Within r²SCAN, an O atom (bonded to 2 In and 1 Ga; to 3 In and 1 Ga without the defect; 3.64 Å from the defect) at interstitial H (charge -1; as a hydroxyl; nearest metals Ga at 2.4 Å, Zn at 2.7 Å, In at 2.7 Å, Ga at 2.9 Å and Ga at 3.0 Å) in amorphous-phase InGaZnO4 (remark: not checked against measurements; a learned potential made the glass; metals trap two of the electrons, and in HSE06 such forms are almost never as stable as charge +1; includes a lasting rearrangement of the glass; without the cell's charged background, about 0.2 eV higher per unit of positive charge; with the core hole its sign may differ) is found to have an O 1s binding energy shift in the initial-state approximation, relative to the O mean in the pristine film of -0.05 eV and an initial-state O 1s core-level binding energy shift relative to the same atom in the defect-free structure of -0.51 eV.